Simulation summary

Q: What does PBEsol on r2SCAN+rVV10 geometries give for a free-standing (110) film of 8 cation layers cut from polar orthorhombic (Pca21) HfO2 (polar axis c, with 3 × (O replaced by 2 F) on each face per 36 Å² cell) (remark: not checked against measurements)?
A: The energy of the crystal that it was cut from relative to the bulk monoclinic (P21/c) phase is 60.0 meV per cation.

Q: What does one-shot HSE06 on r2SCAN+rVV10 orbitals and geometries give for a substrate-free ZrO$_{2}$ film 4 cation layers thick, cut parallel to the (001) plane of the antipolar Pbca crystal (indexing cell: 10.1 × 5.3 × 5.1 Å, adsorbates: none) (remark: not checked against measurements)?
A: The energy of the crystal that it was cut from relative to the bulk monoclinic (P21/c) phase is 54.5 meV per cation.